Simulation summary

At the DFT (r2SCAN) level, Nb₂FeCo in #12 shows an E_f of -0.05 eV/atom.
According to DFT (r2SCAN), Y₂TiAl in #143 has an average volume per atom of 24.3 Å^3/atom.
According to DFT (r2SCAN), Co₂Ni in #164 has a total magnetic moment per atom of 1.54 μB/atom.
According to DFT (r2SCAN), Cu₂FeAlS₄ in #121 has a crystal density of 3.84 g/cm^3, an energy relative to competing phases of 28 meV/atom and an atomization energy per atom of 4.21 eV/atom.
At the DFT (r2SCAN) level, GdTi₄Fe₅ in #123 shows a bulk modulus K of 96 GPa.
According to DFT (r2SCAN), Re₂Ru₃Os₂Ir₅ in #38 has an average volume per atom of 14.0 Å^3/atom.
According to DFT (r2SCAN), Mn₄OsIr₂Ga in #25 has a shear modulus G of 87 GPa and an elastic modulus of 226 GPa.
According to r2SCAN+rVV10, TiRu₂O₇ in #52 has an E_f of -1.74 eV/atom.
According to DFT (r2SCAN), CrNb₅O₆ in #123 has a shear modulus G of 144 GPa and an elastic modulus of 362 GPa.
According to DFT (r2SCAN), Sr₂TiO₃ in #71 has a crystal density of 4.91 g/cm^3, an energy relative to competing phases of 23 meV/atom, an atomization energy per atom of 5.73 eV/atom and a density of states at the Fermi level of 0.13 per eV per atom.
At the DFT (r2SCAN) level, Ti₂Zn₃Sn in #71 shows a calculated band gap of 0.00 eV.
At the r2SCAN+U level, BaCo2GeO6 in P21 (remark: the magnetic order is undecided) shows a total magnetic moment per atom of 0.40 μB/atom.
At the DFT (r2SCAN) level, lithium triborate in #4 shows a total magnetic moment per atom of 0.00 μB/atom.
At the revTPSS level, Sc₃Ir₃SiP₂ in #189 shows an average volume per atom of 15.0 Å^3/atom.
At the r2SCAN+rVV10 level, BiNbO3 in P21/c shows a total magnetic moment per atom of 0.00 μB/atom.
At the hybrid DFT (HSE06) level, Ca2RuO5 in P212121 shows a maximum on-site magnetic moment of 0.95 Bohr magnetons, a spontaneous magnetization of 0.00 T and an energy gain of the FM state over the most stable alternative spin configuration of -2 meV per magnetic atom.
At the the RPA on two polymorphs level, Mg₂NbN₃ in #15 shows a random-phase approximation (RPA) correction to the energy with respect to the initial structure of 0.0 meV/atom and a ΔE_RPA relative to the initial structure of 0.0 meV/atom.
According to r2SCAN+rVV10, La₂VTe₅ in #2 has a total magnetic moment per atom of 0.00 μB/atom.
At the DFT (r2SCAN) level, Os₂Si in #12 shows a calculated band gap of 0.00 eV.
According to DFT (r2SCAN), the (112) surface of Mo3Mn in P4/mmm has a surface energy σ of 2.90 J/m2.
Measurements on Al2O(P2O7) (phase not stated) find a density of 2566 kg/m³ (298 K). At the DFT (r2SCAN) level, Al₂O(P₂O₇) in #44 shows a crystal density of 1.74 g/cm^3, an energy relative to competing phases of 108 meV/atom and an atomization energy per atom of 5.81 eV/atom.
At the DFT (r2SCAN) level, Au3GaO4 in Cmmm shows a total magnetic moment per atom of 0.00 μB/atom.
In experiments on MgSe (phase not stated), the formation enthalpy is -272.9 kJ/mol. According to r2SCAN+rVV10, wurtzite MgSe in P63mc has an E_f of -1.45 eV/atom.
At the DFT (r2SCAN) level, ScIn₂N₃ in #62 shows a crystal density of 6.31 g/cm^3, an energy relative to competing phases of 262 meV/atom and an atomization energy per atom of 4.40 eV/atom.